Computed values

| Formula | Space group | Method | Result |
|---|---|---|---|
| ZrNi2 | Cmcm | DFT-r2SCAN | Zr 4d electron count per atom (filled states) 3.2; E$_F$-referenced center of mass of the occupied Zr 4d partial DOS -2.59 eV; Ni 3d electron count per atom (filled states) 8.8; E$_F$-referenced center of mass of the occupied Ni 3d partial DOS -2.21 eV |
| In2 Pt2 Rh1 Zn1 Zr3 | Amm2 | DFT-r2SCAN | Zr 4d electron count per atom (filled states) 3.0; E$_F$-referenced center of mass of the occupied Zr 4d partial DOS -2.47 eV; Rh 4d electron count per atom (filled states) 8.4; E$_F$-referenced center of mass of the occupied Rh 4d partial DOS -2.52 eV; Pt 5d electron count per atom (filled states) 8.9; E$_F$-referenced center of mass of the occupied Pt 5d partial DOS -3.94 eV |
| Li1 Sc1 Tl2 | P4/mmm | DFT-r2SCAN | Sc 3d electron count per atom (filled states) 1.9; E$_F$-referenced center of mass of the occupied Sc 3d partial DOS -1.77 eV; Tl 6s electron count per atom (filled states) 1.4; E$_F$-referenced center of mass of the occupied Tl 6s partial DOS -6.91 eV; Tl 6p electron count per atom (filled states) 2.3; E$_F$-referenced center of mass of the occupied Tl 6p partial DOS -2.42 eV |
| Ca2 Cu1 Ir3 Sn4 | P-4m2 | DFT-r2SCAN | Sn 5p electron count per atom (filled states) 2.9; E$_F$-referenced center of mass of the occupied Sn 5p partial DOS -3.46 eV |
| Mn2 Pa1 Se6 | C2/m | r²SCAN+rVV10 | Mn 3d electron count per atom (filled states) 5.3; E$_F$-referenced center of mass of the occupied Mn 3d partial DOS -3.73 eV; Pa 6d electron count per atom (filled states) 2.8; Pa 5f electron count per atom (filled states) 1.7; E$_F$-referenced center of mass of the occupied Pa 5f partial DOS -1.89 eV; Se 4p electron count per atom (filled states) 4.4 |
| P2 Sc6 Se3 Zn1 | C2/m | DFT-r2SCAN | Se 4p electron count per atom (filled states) 4.8; E$_F$-referenced center of mass of the occupied Se 4p partial DOS -4.59 eV |
| C2H4N2O2 | P21/c | r²SCAN+rVV10 | C 2p electron count per atom (filled states) 2.6; carbon 2p band centre (filled states only, valence band top at zero) -5.11 eV; H 1s electron count per atom (filled states) 0.5; hydrogen 1s band centre (filled states only, valence band top at zero) -6.76 eV; O 2p electron count per atom (filled states) 4.5; oxygen 2p band centre (filled states only, valence band top at zero) -3.28 eV |
| F3 O1 Sb1 | P4$_2$/mnm | r²SCAN+rVV10 | F 2p electron count per atom (filled states) 5.5; fluorine 2p band centre (filled states only, valence band top at zero) -2.83 eV |
| Bi1 Pt9 Sn2 | P4/mmm | DFT-r2SCAN | Bi 6s electron count per atom (filled states) 1.8; E$_F$-referenced center of mass of the occupied Bi 6s partial DOS -11.71 eV; Bi 6p electron count per atom (filled states) 2.9; E$_F$-referenced center of mass of the occupied Bi 6p partial DOS -5.75 eV |
| O4 Rb4 Ti1 | P-1 | DFT-r2SCAN | Rb 4p electron count per atom (filled states) 6.0; rubidium 4p band centre (filled states only, valence band top at zero) -10.00 eV; Ti 3d electron count per atom (filled states) 2.2; titanium 3d band centre (filled states only, valence band top at zero) -1.63 eV; O 2p electron count per atom (filled states) 5.2; oxygen 2p band centre (filled states only, valence band top at zero) -1.04 eV |
| B4 C1 | P1 | DFT-r2SCAN | B 2p electron count per atom (filled states) 2.3; E$_F$-referenced center of mass of the occupied B 2p partial DOS -5.49 eV; C 2p electron count per atom (filled states) 3.0; E$_F$-referenced center of mass of the occupied C 2p partial DOS -4.88 eV |
| Cu2 Fe1 In1 Te4 | I-4 | r²SCAN+rVV10 | In 5p electron count per atom (filled states) 1.8; Te 5s electron count per atom (filled states) 1.8; tellurium 5s band centre (filled states only, valence band top at zero) -11.63 eV; Te 5p electron count per atom (filled states) 4.6; tellurium 5p band centre (filled states only, valence band top at zero) -3.19 eV |
| C14H15NO4 | P-1 | r²SCAN+rVV10 | N 2p electron count per atom (filled states) 3.3; nitrogen 2p band centre (filled states only, valence band top at zero) -5.65 eV |
| Cs3 La1 Se9 U2 | P-3m1 | r²SCAN+rVV10 | Cs 5p electron count per atom (filled states) 6.0; cesium 5p band centre (filled states only, valence band top at zero) -7.94 eV; La 5d electron count per atom (filled states) 1.9; La 4f electron count per atom (filled states) 0.2; lanthanum 4f band centre (filled states only, valence band top at zero) -1.43 eV; U 6d electron count per atom (filled states) 2.9 |
| Ge3 Pt4 Sb1 Y2 | P-4m2 | DFT-r2SCAN | Ge 4p electron count per atom (filled states) 2.9; E$_F$-referenced center of mass of the occupied Ge 4p partial DOS -4.16 eV; Sb 5s electron count per atom (filled states) 1.6; E$_F$-referenced center of mass of the occupied Sb 5s partial DOS -10.26 eV; Sb 5p electron count per atom (filled states) 3.3; E$_F$-referenced center of mass of the occupied Sb 5p partial DOS -4.64 eV |
| As2 Ni1 Ti2 | P6$_3$/mmc | DFT-r2SCAN | As 4p electron count per atom (filled states) 3.9; E$_F$-referenced center of mass of the occupied As 4p partial DOS -4.57 eV |